First-principles data

[DFT (PBEsol)] tetragonal NiIn3 (100) (#136), 6.8 Å thick film: surface energy = 0.90 J/m²